{"formula": "SrTa2O4", "sg": "Pmmn", "xc": "DFT (r2SCAN)", "compression modulus [GPa]": 168}
{"formula": "Ca5N3", "sg": "C2/c", "xc": "r2SCAN+rVV10", "mean atomic volume [Å³ per atom]": 20}
{"formula": "NiCo2AsTe2", "sg": "P63/mmc", "case": "no spin", "xc": "DFT (r2SCAN)", "mean atomic volume [Å³ per atom]": 18}
{"formula": "Cu2CdSiSe4", "sg": "I-42m", "case": "point defect H_i", "xc": "r2SCAN, against HSE06's band edges", "donor ionisation energy (EC − ED) [eV]": 0.61, "acceptor charge transition level referenced to the VBM [eV]": 0.91, "deepest defect transition level, from the nearer of the VBM and CBM [eV]": 0.61, "formation energy of interstitial H⁺ with the Fermi level at the valence band maximum [eV]": 1.02}
{"formula": "RbY2AsTe2", "sg": "P-3m1", "xc": "r2SCAN+rVV10", "shear modulus [GPa]": 28, "Young modulus [GPa]": 69}
{"formula": "Rb2Ga7Te", "sg": "R-3m", "xc": "r2SCAN+rVV10", "mean atomic volume [Å³ per atom]": 29}
{"formula": "Mg2Ta2Mo3N8", "sg": "Cmcm", "case": "(023) slab", "xc": "DFT (r2SCAN)", "remark": "may be polar", "surface energy per unit area [J/m^2]": 2.8}
{"formula": "Li12Mo5O20(AsO4)", "sg": "P1", "xc": "hybrid DFT (HSE06)", "theoretical minimum vertical gap between the valence and conduction bands [eV]": 1.80}